* AlB2-type CrB2 (P6/mmm): r2SCAN imaginary part of the interband dielectric function at 0.5 eV 25, imaginary part of the interband dielectric function at 0.75 eV 32, imaginary part of the interband dielectric function at 1 eV 30, imaginary part of the interband dielectric function at 1.25 eV 27, imaginary part of the interband dielectric function at 1.5 eV 24, imaginary part of the interband dielectric function at 2 eV 23
* Ti6IrSe2 (P-62m): r2SCAN imaginary part of the interband dielectric function at 0.5 eV 64, imaginary part of the interband dielectric function at 0.75 eV 64, imaginary part of the interband dielectric function at 1 eV 37, imaginary part of the interband dielectric function at 1.25 eV 39, imaginary part of the interband dielectric function at 1.5 eV 35, imaginary part of the interband dielectric function at 2 eV 28
* Ca3Ag11 (Immm, no. 71): r2SCAN imaginary part of the interband dielectric function at 0.5 eV 94, imaginary part of the interband dielectric function at 0.75 eV 56, imaginary part of the interband dielectric function at 1 eV 38, imaginary part of the interband dielectric function at 1.25 eV 22, imaginary part of the interband dielectric function at 1.5 eV 13, imaginary part of the interband dielectric function at 2 eV 6.8
* CaIrZn11 (C2/m, no. 12): r2SCAN imaginary part of the interband dielectric function at 0.5 eV 108, imaginary part of the interband dielectric function at 0.75 eV 65, imaginary part of the interband dielectric function at 1 eV 56, imaginary part of the interband dielectric function at 1.25 eV 42, imaginary part of the interband dielectric function at 1.5 eV 31, imaginary part of the interband dielectric function at 2 eV 19
* CuS2F (C2221, no. 20): r²SCAN+rVV10 imaginary part of the interband dielectric function at 0.5 eV 7.1, imaginary part of the interband dielectric function at 0.75 eV 12, imaginary part of the interband dielectric function at 1 eV 17, imaginary part of the interband dielectric function at 1.25 eV 22, imaginary part of the interband dielectric function at 1.5 eV 23, imaginary part of the interband dielectric function at 2 eV 15
* Y6Pd13Al4 (Im-3m, no. 229): r2SCAN imaginary part of the interband dielectric function at 3 eV 13, imaginary part of the interband dielectric function at 5 eV 6.2
* ordered Mg0.5Zn0.5Ag (Fm-3m, no. 225): r2SCAN imaginary part of the interband dielectric function at 3 eV 14, imaginary part of the interband dielectric function at 5 eV 2.7
* CaPdZnGa (R3m, no. 160): r2SCAN imaginary part of the interband dielectric function at 3 eV 4.4, imaginary part of the interband dielectric function at 5 eV 5.5